Computed values

β-mercury sulfide (No. 216), antimony dopant on a sulfur site, 1 in 16
functional: DFT-r2SCAN
ΔE_sub: 1.51 eV

CdB2GeO6 (No. 148), bismuth dopant on a cadmium site, 1 in 4
functional: DFT (LDA)
remark: doubtful: it includes the strain energy of another functional's geometry
ΔE_sub: 2.79 eV

molybdenum diphosphide (No. 36), zirconium dopant on a molybdenum site, 1 in 12
functional: PET-OMAD-S (machine-learned potential)
ΔE_sub: -0.36 eV

MgNiSi (No. 139), aluminum dopant on a silicon site, 1 in 10
functional: DFT-r2SCAN
ΔE_sub: 0.57 eV

Sr2Rh3Sn (No. 166), barium dopant on a strontium site, 1 in 8
functional: r²SCAN+SOC
remark: doubtful: it includes the strain energy of another functional's geometry
ΔE_sub: 0.27 eV

Mg3Ag4Al (No. 139), calcium dopant on a magnesium site (14-fold site), 1 in 15
functional: DFT (LDA)
remark: doubtful: it includes the strain energy of another functional's geometry
ΔE_sub: 0.27 eV

Pb8Sn2S5Se5 (No. 2), indium dopant on a tin site, 1 in 4
functional: DFT-PBEsol
ΔE_sub: 0.27 eV

SnPtS3Se (C2/m), Bi substituting for Pt, 1 in 8
functional: DFT (LDA)
remark: doubtful: it includes the strain energy of another functional's geometry
ΔE_sub: 1.13 eV

AgAlGeO4 (No. 82), lead dopant on an aluminum site, 1 in 5
functional: MACE-MPA-0 (machine-learned potential)
ΔE_sub: 5.88 eV

Rh2Al5 (No. 194), tungsten dopant on a rhodium site (12-fold site), 1 in 8
functional: DFT-PBEsol
ΔE_sub: 3.06 eV

Zn4SeTe3 (No. 215), phosphorus dopant on a selenium site, 1 in 4
functional: DFT-PBEsol
remark: doubtful
ΔE_sub: 1.38 eV

CuBiSe2 (No. 62), tellurium dopant on a selenium site (4-fold site), 1 in 16
functional: DFT-PBEsol
ΔE_sub: 0.38 eV

zinc-blende gallium antimonide (No. 216), iridium dopant on a gallium site, 1 in 16
functional: OFR2
remark: doubtful: it includes the strain energy of another functional's geometry
ΔE_sub: 1.76 eV

Sr3V2O8 (R-3m), Ce substituting for V, 1 in 4
functional: DFT-r2SCAN
ΔE_sub: 3.46 eV

titanite-type CaGe2O5 (No. 15), silicon dopant on a germanium site (6-fold site), 1 in 8
functional: MS-PBEl
remark: doubtful: it includes the strain energy of another functional's geometry
ΔE_sub: -2.64 eV

iron(III) oxide (No. 167), nickel dopant on an iron site, 1 in 16
functional: N12
remark: doubtful: it includes the strain energy of another functional's geometry
ΔE_sub: 8.45 eV